Computed values

Within rev-vdW-DF2, monoclinic Ag2F5(100) surface (space group C2/c, monoclinic) (13.5 Å slab) is found to have a WF of 7.33 eV.
Within rVV10, hexagonal Pt2Te(0001) surface (space group P6_3/mmc, hexagonal) (13.0 Å slab) is found to have a WF of 5.23 eV.
The (001) surface of Pt5PdCu6 (space group P2/m) (13.0 Å film) was studied in r2SCAN+D3(BJ)-ATM, where its WF equals 5.28 eV.
Within GGA-PBEsol, the (100) surface of YPtAu2 (space group I4/mmm) (4.1 Å film) is found to have a WF of 3.99 eV.
orthorhombic Pd3Se(110) surface (space group Cmcm, orthorhombic) (9.1 Å slab) was studied in HSE, where its WF equals 5.19 eV.
tetragonal RuRh4Al5(101) surface (space group P4/mmm, tetragonal) (5.8 Å slab) was studied in GGA-PBEsol, where its WF equals 4.11 eV.
The (10-10) surface of Ta4W5 (space group P-3m1) (7.8 Å film) was studied in r²SCAN, where its WF equals 4.11 eV.
Within r²SCAN, tetragonal ZrCu2Si2(100) surface (space group I4/mmm, tetragonal) (9.3 Å slab) is found to have a WF of 4.73 eV.
tetragonal NbPd4(100) surface (space group I4/m, tetragonal) (15.6 Å slab) was studied in r2SCAN+rVV10, where its WF equals 4.48 eV.
Within r²SCAN, tetragonal HfZrNb2Sn2(100) surface (space group I4mm, tetragonal) (4.0 Å slab) is found to have a WF of 4.05 eV.
A (001) film of Pd2Al (about 15 Å thick, with Pt for the outermost Pd) was studied in r²SCAN, where its WF equals 5.25 eV.
A (100) film of Zr2ZnAl (about 11 Å thick ({110} on the underlying tetragonal axes), with Tl for the outermost Al) was studied in r²SCAN, where its WF equals 3.90 eV.
Within GGA-PBEsol, beta-platinum dioxide(100) surface (space group Pnnm, orthorhombic) (6.7 Å slab) is found to have a WF of 6.71 eV.
Within HSE12, the (101) surface of Ta5Mo4 (space group I4/mmm) (12.1 Å film) is found to have a WF of 3.76 eV.
Within optB88-vdW, the (100) surface of Ca6AuAg (space group I4/mmm) (5.2 Å film) is found to have a WF of 2.79 eV.
Within r²SCAN, tetragonal LaIr4Ge6(001) surface (space group I-42m, tetragonal) (8.9 Å slab) is found to have a WF of 4.75 eV.